* V,N-codoped t-Hf0.5Zr0.5O2 (P42/nmc) with 12.5% V on the cation sublattice and 6.25% N on the anion sublattice, zero pressure, one Hf14Zr14V4O60N4 SQS: DFT-LDA (remark: the same calculation in r2SCAN+rVV10 missed its lab check; the tetragonal cell is distorted, and is tetragonal only on average) relative energy with respect to the ferroelectric Pca2_1 phase -5.5 meV per formula unit
* bare (001) surface of the monoclinic polymorph of HfO2, ordered monolayer of the carboxylic acid C9H18O2 (R-COOH → RCOO* + H*, R = octyl, H* on a surface anion), 2.53 molecules/nm², 2 per cell: rev-vdW-DF2 (remark: this kind of calculation missed its lab check; such changes were mostly too negative; includes a rearrangement of the surface) coating-induced vacuum level shift without band bending -1.62 eV
* OH-terminated amorphous Ta2O5 (4.7 OH nm⁻²), reaction O-[C3H9Si]* + Ru(EtCp)2 → O-Ru(EtCp)* + [C3H9Si]EtCp (Ru(EtCp)2 = bis(ethylcyclopentadienyl)ruthenium) at a full inhibitor layer of (dimethylamino)trimethylsilane (bound by SiMe3(NMe2) + H* → SiC3H9* + C2H7N; 3.9 per nm²), less one molecule per cell,, 1.27 nm² periodic slab, gas held at 10 Pa: transition-state theory on r2SCAN+rVV10 (remark: not checked against measurements; a higher saddle may lie on the way; crowded by its periodic images; from a constrained structure, not a true saddle; one patch of a glass that a learned potential made; the slab has a lower form; with estimated vibrations) log10 of the frequency factor for reaction of the adsorbed molecule in s⁻¹ at 250 °C 12.0, log10 of the surface reaction rate constant relative to the adsorbed state, k in s⁻¹, T = 250 °C -17.3
* hexagonal GeO2, Ru_Ge center, chemical potentials referenced to the elemental phases: hybrid DFT (HSE06) (remark: a hybrid suits this metal reservoir poorly; not checked against measurements) formation energy at the VBM for charge state -2 14.86 eV
* Mo(HF)(NH)F4 on Mo/N-terminated β-Mo2N(001): optB88-vdW//rev-vdW-DF2 (remark: the same calculation in rev-vdW-DF2 missed its lab check; a bond is so stretched that an adsorbate may be little more than its pieces; some starts fell apart, so it may be short-lived) formation energy ΔE_f with respect to solid molybdenum and gaseous HF, NH3 and H2 -4.80 eV
* substitutional nitrogen impurity (N_O) in low-density (5.24 g cm⁻³) amorphous InGaZnO4, O site, first coordination shell in the undefected structure: 2 Ga (1.86, 1.88 Å) + 1 Zn (2.04 Å): HSE06 (relaxed in HSE06) (remark: a learned potential made the glass; not checked against measurements, and a related check on crystals missed; one site in one model) (0/+1) thermodynamic transition level below the conduction band edge 1.34 eV, (-1/0) thermodynamic transition level below the conduction band edge 0.74 eV, (-1/+1) thermodynamic transition level above the valence band edge 1.69 eV, (0/+1) thermodynamic transition level above the valence band edge 1.39 eV, (-1/0) thermodynamic transition level above the valence band edge 1.99 eV
* the reaction CHCHCHCHCHO* → CCHCHCHCHO* + H* on Ni(111): r2SCAN+rVV10//rev-vdW-DF2 (remark: the same calculation in rev-vdW-DF2 missed its lab check) activation energy from the adsorbed reactant 0.76 eV
* otherwise clean Ge(001)-2×1, reaction CH3* + H* → CH4(g) (recombinative desorption) at the two atoms of one dimer (Ge-CH3 and Ge-H), 2.56 nm² cell: HSE06-D3(BJ)//r2SCAN+rVV10 (remark: not checked against measurements) E_rxn to fully separated products 0.85 eV, energy of reaction to the adsorbed products (desorption not included) 0.87 eV, desorption energy of the volatile product -0.02 eV
* OH-terminated amorphous SiO2 (4.1 OH nm⁻²), reaction C2H5O* + H2O → EtOH + OH* at a full inhibitor layer of ethanol (bound by EtOH + OH* → C2H5O* + H2O; 3.4 per nm²), 1.45 nm² periodic slab, gas held at 10 Pa: transition-state theory on rev-vdW-DF2//r2SCAN+rVV10 (remark: r2SCAN+rVV10 missed its lab check on layers' densities and losses; one patch of a glass that a learned potential made; the slab has a lower form) Arrhenius activation energy of the gaseous product's desorption step, 250 °C 0.44 eV, log10 of the rate coefficient for desorption of the gaseous product in s⁻¹ at 250 °C 12.0
* interstitial F near the interface of amorphous HfO2 on amorphous InGa3Zn2O8, 0.1 Å into the amorphous HfO2 from interface 1, bonded to 1 Hf + 1 Zn at charge +1, bonded to 2 Hf + 1 Zn at charge -1: HISS (remark: one site in one model; the same calculation in HSE06 missed its lab check) disproportionation energy U_eff for 2 D^q → D^(q+1) + D^(q−1), q = 0 -0.07 eV
* Ti5Si3 [#193], Co_Ti center, energetically preferred site among the inequivalent ones: optB86b-vdW on r2SCAN geometries (remark: not checked against measurements) Co impurity formation energy, referenced to bulk Co and bulk Ti 0.80 eV
* reaction MoO(acac)2* → Mo(acac)2* + O* on Mo(110), acac: acetylacetonate: rev-vdW-DF2 (remark: this method missed its lab check) activation energy from the adsorbed reactant 0.81 eV
* initially bare RuAl(110), after adsorbing 16.0 O per nm², removal of one surface atom as Ru(g), 1.00 nm² cell: r2SCAN+rVV10 (remark: not checked against measurements; a rebuilt layer, which a real surface needn't reach; an upper bound; r2SCAN+rVV10's magnetism here may be an artefact) energy required for removal at the least strongly held site found, any ligands being taken from the surface 6.06 eV
* boron- and gadolinium-codoped wurtzite AlN, with 12.5% and 12.5% of cation sites occupied, respectively, zero pressure, one Al36B6Gd6N48 SQS: DFT (r2SCAN) longitudinal wave velocity along the c axis at constant electric displacement 8.64 km s⁻¹
* cubic diamond (C), Sb_C center, 1 × 10²⁰ cm⁻³ neutral defects, each with 1 unpaired spin: PBEsol (partly with r2SCAN force constants) + T-matrix and Boltzmann transport (remark: the same calculation in r2SCAN missed its lab check; leaves out scattering by the defect's spin or reorientation; rough, as its electronic state depends on the k-points; the force constants are rough; sensitive to a small gap between the defect's levels) drop in κ_lat at T = 300 K 81 %, extra thermal resistivity at T = 300 K 1.8 m K/kW
* free-standing (100) film of 8 cation layers cut from body-centred tetragonal (P42/mnm) GaN, Miller indices referred to a 5.5 × 5.5 × 3.2 Å cell, clean surface: one-shot HSE06 on r2SCAN+rVV10 orbitals and geometries (remark: not checked against measurements; the k-mesh can miss a band edge) two-surface average ionization energy (IE) 6.40 eV, χ (mean of both faces) 3.30 eV, computed band-gap energy (counting any surface states) 3.1 eV
* gaseous chlorodimethylgallium (GaMe2Cl), C atom (bonded to 3 H and Ga; one of 2 alike), in the isolated-molecule limit: r2SCAN ΔSCF on r2SCAN+rVV10 geometries (remark: its lab check passed, but lacked some of these elements) C 1s core ionization energy (vacuum-level reference, calibrated using one measured peak) 290.23 eV, E_B(C 1s) − E_B(C 1s of C bonded to 4 H in gas-phase CH4) -0.61 eV, C 1s BE shift, initial-state part (reference: C bonded to 4 H in gas-phase CH4) 0.48 eV, C 1s BE shift due to final-state effects, referenced to C with 4 bonded H neighbors in CH4 vapor -1.09 eV
* CH2NH2 adsorbed on Ru(10-15): rev-vdW-DF2 (remark: this method missed its lab check) formation energy relative to CH4(g), NH3(g) and H2(g) -0.31 eV
* N-terminated rock-salt TaN(111) / CsCl-type RuAl(110) junction, sequence from the lowest layer up, 12:8 near-coincidence of surface cells, strains within 2.2%, 8° rotation between one crystal's close-packed rows and the next's: RPBE (remark: the same calculation in r2SCAN missed its lab check; an idealized interface) adhesion energy of RuAl on TaN 1.03 J/m2
* reaction Si(CH3)2(N(C(CH3)(NCH3))(CH3))* → Me-amd* + Si(CH3)2* on Ir(111), Me-amd: N,N'-dimethylacetamidinate: harmonic transition-state theory on optB88-vdW//rev-vdW-DF2 (remark: the same calculation in rev-vdW-DF2 missed its lab check on barriers) log10(k_f/s⁻¹) at 200 °C 10.0, log10(k_f/s⁻¹) at 300 °C 10.6, log10(k_f/s⁻¹) at 400 °C 11.0, 300 °C reverse rate constant per site at unit coverages, log10(k/s⁻¹) 5.0
* reaction ScCp2* + AlH3Cl* → ScHCp2* + AlH2Cl* on Al/Sc-terminated Al3Sc(111): rev-vdW-DF2 (remark: this method missed its lab check; only an estimate, as no saddle converged) activation energy relative to the separately adsorbed reactants 0.14 eV
* 2H-MoS2 (monolayer, free-standing), defect: CH2_S: r2SCAN+rVV10 thermodynamically stable charge state with the Fermi level at mid-gap 0.00 e
* clean W(110), reaction MoCl5 → MoCl4* + Cl* at a full inhibitor layer of benzotriazole (bound by benzotriazole → C6H5N3*; 2.0 per nm²), less one molecule per cell,, 1.48 nm² periodic slab, gas held at 10 Pa: transition-state theory on r2SCAN+rVV10 (remark: not checked against measurements; the product can fall back, so it assumes a further step that takes 1 s; with estimated vibrations) log10 of net reaction events per site per second at 250 °C, disregarding competing reactions -0.9, log10 of net reaction events per site per second at 400 °C, disregarding competing reactions -0.5, log10 of net reaction events per site per second at 550 °C, disregarding competing reactions -0.2
* O vacancy near the interface in HfO2/SiO2/Si(001), 0.3 Å into the Si from interface 1, the upper (001) face of Si against SiO2, total charge +1, reaction: Si-H-Si → Si-Si + H on a nearby anion: HISS (remark: one path at one site in one model; not checked against measurements) barrier for the forward reaction 2.39 eV
* the reaction MoBr4(g) + 8 SiH3Cl(g) → MoSi2(s) + 2 SiBr2(g) + 4 SiCl2(g) + 12 H2(g): rev-vdW-DF2 (remark: this method missed its lab check, putting depositions too far uphill) electronic energy change of the reaction, ΔE 3.82 eV, Gibbs reaction energy at 200 °C, all gases at 1 bar each -1.92 eV, Gibbs reaction energy at 300 °C, all gases at 1 bar each -2.98 eV, Gibbs reaction energy at 400 °C, all gases at 1 bar each -4.05 eV
* Al-terminated θ-CuAl2(110) / 4 atomic planes of bcc W(110) / Al-terminated θ-CuAl2(110) junction, bottom/middle/top, surface cell ratio 4:11:4, ε_max = 3%, in-plane rotation of close-packed rows between adjacent crystals 14° (lower interface), 14° (upper interface): PBEsol + Landauer transport (remark: the same calculation in r2SCAN missed its lab check on sharp joins of pure metals; an idealized interface; may not be converged; a lower structure may exist) area-specific resistance 3.83 fΩ m², average reflection probability R 77.7 %, Landauer–Büttiker conductance per unit area 0.2031 ×10¹⁵ S/m²
* CuAl(20-1)-Cu (C2/m), flat clean surface, cut with its top layer 0.84 Å above the next (Al) layer, primitive surface cell, cell with β = 125°: PBEsol + Boltzmann transport (remark: the same calculation in r2SCAN missed its lab check on pure metals) drift-momentum loss fraction 1 − p on electron scattering (specular = 0) 0.680, resistivity increase due to surface scattering times film thickness, per surface, for thick films, averaged over the direction of current flow 15.94 μΩ cm nm, one surface's contribution to (ρ − ρ_0)d in a thick film with current along [010] 8.31 μΩ cm nm, one surface's contribution to (ρ − ρ_0)d in a thick film with current along [102] 23.52 μΩ cm nm, 1 - p, unrelaxed (0 for a specular surface) 0.683, resistivity size-effect coefficient per surface, Δρ × t, thick-film limit, diffuse limit (p = 0) 23.45 μΩ cm nm
* the aqueous cleavage of the Ge-H bond of GeH(SiH3)(OH)-H (a cluster model of SiGe) by water, 3 further explicit waters, in pure water, direct path with no adduct: PBE0-D3(BJ)/SMD//B3LYP-D4 (remark: this method missed its lab check; ωB97M-V's barriers for Ge and SiGe are far above those from measured etch rates) Gibbs energy of activation at 25 °C taken as the largest increase from the reactants or any preceding minimum 148.3 kJ mol⁻¹, base-10 logarithm of the per-bond Eyring rate (s⁻¹) in neat water at 25 °C -13.2
* monoclinic (P21/c) ZrO2 with Y on 12.5% of the cation sites and Nb on 12.5% of the cation sites, stress-free, one quasi-random Zr24Y4Nb4O64 cell: DFT-LDA one third of the trace of the static dielectric tensor at fixed strain 20.8, smallest principal component of the clamped static dielectric tensor 16.6, intermediate principal static dielectric constant at constant strain 21.8, largest principal static dielectric constant at fixed strain 24.0
* GaSb, H_Sb center, 1E20 defects/cm3 of charge -2, H shifted off its lattice site (interstitial-like, adjacent vacancy), phonon scattering by carriers not included: r2SCAN + T-matrix and Boltzmann transport (remark: this method missed its lab check on dopants that give free carriers; the defect's scattering is probably a little low; rough, as an atom is too loosely held to be harmonic) drop in κ_lat at T = 300 K 77 %, extra thermal resistivity at T = 300 K 90 m K/kW
* reaction [WO4]²⁻ + C3H4O4 ⇌ [WO2(C3H2O4)(OH)2]²⁻ in aqueous solution, ligand, in any protonation state: malonate: DLPNO-CCSD(T)/CBS//B3LYP-D4 plus ωB97M-V/SMD solvation with no outer waters (remark: not checked against measurements, and ωB97M-V/SMD's mean absolute error on binding constants is 8.1 log units) decadic logarithm of K_eq at 25 °C 7.1
* AlMe2Cl adsorbed on bare zinc-blende ZnS(110), molecular adsorbate, areal density 0.82 nm⁻²: r2SCAN+rVV10 Q_Bader(adsorbate), net 0.09 e, ΔE_vac on adsorption -0.04 eV